DFT results

r²SCAN run on amorphous Ga-Zn mixed oxide with a molar Ga-to-Zn ratio of 5:1, Ga atom (bonded to 5 O; 2.11 Å from the defect) at an O vacancy holding one H (charge +1; as H on metal; the missing O was bonded to 3 Ga and 1 Zn; nearest metals Ga at 1.7 Å, Ga at 2.1 Å, Ga at 2.3 Å, Zn at 2.8 Å and Ga at 3.5 Å) (remark: such values missed their lab check; a learned potential made the glass) finished: nuclear quadrupole coupling constant C_Q of ⁷¹Ga = 21.1 MHz, quadrupole asymmetry parameter η = 0.72
HSE06 on r2SCAN geometries run on amorphous In-Ga mixed oxide with a molar In-to-Ga ratio of 1:5, Ga atom (bonded to 5 O; 2.98 Å from the defect) at an O vacancy (charge +2; the missing O was bonded to 3 Ga; nearest metals Ga at 2.0 Å, Ga at 2.0 Å, Ga at 2.3 Å, Ga at 2.8 Å and Ga at 3.0 Å) (remark: such values missed their lab check; a learned potential made the glass) finished: nuclear quadrupole coupling constant C_Q of ⁷¹Ga = -13.5 MHz
HSE06 on r2SCAN geometries run on amorphous In-Ga mixed oxide with a molar In-to-Ga ratio of 2:1, Ga atom (neighbours O at 1.84, 1.89, 1.99, 2.02, 2.11 and 2.24 Å; nearest metal Ga at 2.90 Å; 2.59 Å from the defect) at interstitial H (charge +1; as a hydroxyl; nearest metals Ga at 2.6 Å, In at 2.7 Å, In at 2.8 Å, In at 2.8 Å and Ga at 3.1 Å) (remark: such values missed their lab check; a learned potential made the glass) finished: nuclear quadrupole coupling constant C_Q of ⁷¹Ga = 20.7 MHz, quadrupole asymmetry parameter η = 0.65
r²SCAN run on amorphous Ga-Zn oxide (Ga:Zn = 2:1), Ga atom (bonded to 4 O; 3.88 Å from the defect) at an O vacancy holding two H (charge +2; as one H on metal and a hydroxyl; the missing O was bonded to 2 Ga and 1 Zn; nearest metals Zn at 1.7 Å, Ga at 1.8 Å, Ga at 3.1 Å, Ga at 3.3 Å and Ga at 3.3 Å) (remark: such values missed their lab check; a learned potential made the glass; includes a lasting rearrangement of the glass) finished: nuclear quadrupole coupling constant C_Q of ⁷¹Ga = 12.9 MHz, quadrupole asymmetry parameter η = 0.86
r²SCAN run on amorphous In-Ga mixed oxide with a molar In-to-Ga ratio of 1:2, Ga atom (bonded to 4 O at 1.82 to 1.92 Å) (the higher in coupling of 2 such), pristine structure from quench run 6 (remark: such values missed their lab check; a learned potential made the glass) finished: nuclear quadrupole coupling constant C_Q of ⁷¹Ga = 22.2 MHz, quadrupole asymmetry parameter η = 0.36
HSE06 on r2SCAN geometries run on amorphous In-Ga mixed oxide with a molar In-to-Ga ratio of 3:1, Ga atom (bonded to 5 O at 1.88 to 2.04 Å), pristine structure from quench run 6 (remark: such values missed their lab check; a learned potential made the glass) finished: nuclear quadrupole coupling constant C_Q of ⁷¹Ga = 8.7 MHz
HSE06 on r2SCAN geometries run on amorphous InGaZnO_x (In/Ga/Zn molar ratio 1/4/1), Ga atom (bonded to 4 O; 3.16 Å from the defect) at an O vacancy (charge +2; the missing O was bonded to 1 In, 1 Ga and 1 Zn; nearest metals Zn at 2.2 Å, In at 2.4 Å, Ga at 2.7 Å, Ga at 3.2 Å and Ga at 3.8 Å) (remark: such values missed their lab check; a learned potential made the glass) finished: nuclear quadrupole coupling constant C_Q of ⁷¹Ga = 16.8 MHz
LAK on r2SCAN geometries run on amorphous In-Ga-Zn oxide (In:Ga:Zn = 2:3:1), Ga atom (neighbours O at 1.82, 1.83 and 1.83 Å; H at 1.64 Å; nearest metal Ga at 3.14 Å; 1.64 Å from the defect) at an O vacancy holding two H (charge +2; as one H on metal and a hydroxyl; the missing O was bonded to 1 In and 2 Ga; nearest metals Ga at 1.9 Å, In at 2.1 Å, Ga at 2.5 Å, In at 3.1 Å and Ga at 3.5 Å) (remark: such values missed their lab check; a learned potential made the glass; the sign means little, as η is near 1) finished: nuclear quadrupole coupling constant C_Q of ⁷¹Ga = 7.0 MHz, quadrupole asymmetry parameter η = 0.97
r²SCAN run on InGaZnO4 quenched into the amorphous state at 3 K ps⁻¹, Ga atom (bonded to 4 O at 1.80 to 1.88 Å), pristine structure from quench run 6 (remark: such values missed their lab check; a learned potential made the glass) finished: nuclear quadrupole coupling constant C_Q of ⁷¹Ga = 18.2 MHz, quadrupole asymmetry parameter η = 0.18
HSE06 on r2SCAN geometries run on amorphous InGaZnO_x (In/Ga/Zn molar ratio 2/1/3), Ga atom (bonded to 4 O; 3.75 Å from the defect) at an O vacancy holding one H (charge +1; as H on metal; the missing O was bonded to 2 In and 1 Ga; nearest metals In at 2.1 Å, In at 2.3 Å, Ga at 2.7 Å, Zn at 3.0 Å and Ga at 3.2 Å) (remark: such values missed their lab check; a learned potential made the glass; includes a lasting rearrangement of the glass) finished: nuclear quadrupole coupling constant C_Q of ⁷¹Ga = 14.2 MHz
r²SCAN run on amorphous Ga2O3, Ga atom (bonded to 4 O; 3.34 Å from the defect) at an O vacancy holding two H (charge 0; as two H on metals; the missing O was bonded to 3 Ga; nearest metals Ga at 1.6 Å, Ga at 2.0 Å, Ga at 2.1 Å, Ga at 3.0 Å and Ga at 3.6 Å) (remark: such values missed their lab check; a learned potential made the glass) finished: nuclear quadrupole coupling constant C_Q of ⁷¹Ga = -19.8 MHz, quadrupole asymmetry parameter η = 0.71
LAK on r2SCAN geometries run on amorphous InGaZnO_x (In/Ga/Zn molar ratio 10/1/1), Ga atom (bonded to 4 O; to 5 O without the defect; 3.02 Å from the defect) at interstitial H (charge -1; as H on metal; nearest metals In at 1.7 Å, Zn at 2.2 Å, Ga at 3.0 Å, In at 3.1 Å and In at 3.5 Å) (remark: such values missed their lab check; a learned potential made the glass; usually not the lowest form at this charge; includes a lasting rearrangement of the glass) finished: nuclear quadrupole coupling constant C_Q of ⁷¹Ga = 18.4 MHz
HSE06 on r2SCAN geometries run on amorphous InGaZnO_x (In/Ga/Zn molar ratio 1/3/6), Ga atom (bonded to 5 O; 3.97 Å from the defect) at an O vacancy holding one H (charge -1; as H on metal; the missing O was bonded to 2 Ga and 1 Zn; nearest metals Ga at 1.7 Å, Zn at 1.9 Å, Ga at 2.5 Å, Zn at 3.2 Å and Ga at 3.3 Å) (remark: such values missed their lab check; a learned potential made the glass; it may ionize in a larger cell; metals trap two of the electrons, and in HSE06 such forms are almost never as stable as charge +1) finished: nuclear quadrupole coupling constant C_Q of ⁷¹Ga = -20.5 MHz
HSE06 on r2SCAN geometries run on amorphous InGaZnO_x (In/Ga/Zn molar ratio 2/1/2), Ga atom (bonded to 5 O at 1.84 to 2.10 Å), pristine structure from quench run 6 (remark: such values missed their lab check; a learned potential made the glass) finished: nuclear quadrupole coupling constant C_Q of ⁷¹Ga = -22.6 MHz
LAK on r2SCAN geometries run on amorphous Ga-Zn mixed oxide with a molar Ga-to-Zn ratio of 1:1, Ga atom (bonded to 4 O; 3.86 Å from the defect) at an O vacancy holding one H (charge +1; as H on metal; the missing O was bonded to 2 Ga and 2 Zn; nearest metals Ga at 1.8 Å, Ga at 2.1 Å, Zn at 2.4 Å, Zn at 2.4 Å and Zn at 3.5 Å) (remark: such values missed their lab check; a learned potential made the glass) finished: nuclear quadrupole coupling constant C_Q of ⁷¹Ga = -23.8 MHz
r²SCAN run on amorphous InGaZnO_x (In/Ga/Zn molar ratio 1/3/2), Ga atom (bonded to 4 O; 3.77 Å from the defect) at an O vacancy (charge 0; the missing O was bonded to 2 Ga and 1 Zn; nearest metals Ga at 1.7 Å, Ga at 1.7 Å, Zn at 2.8 Å, Ga at 3.2 Å and Ga at 3.3 Å) (remark: such values missed their lab check; a learned potential made the glass) finished: nuclear quadrupole coupling constant C_Q of ⁷¹Ga = -7.1 MHz, quadrupole asymmetry parameter η = 0.73